Calculated properties

1. Si, Sn-vacancy complex (V$_\text{Si}$–Sn$_\text{Si}$), net spin 1 μB at charge +1 and 2 μB at charge 0: HISS (remark: it has rearranged away from the named sites; the spin is unsure; such values missed their lab check) relaxation energy in charge state +1, from the equilibrium geometry of charge state 0 0.08 eV, S (q = +1, from the q = 0 geometry) 7.3, effective mode energy in charge state +1, one-dimensional +1/0 configuration coordinate 11 meV, relaxation energy in charge state 0, from the equilibrium geometry of charge state +1 0.12 eV, S (q = 0, from the q = +1 geometry) 9.4, effective mode energy in charge state 0, one-dimensional +1/0 configuration coordinate 12 meV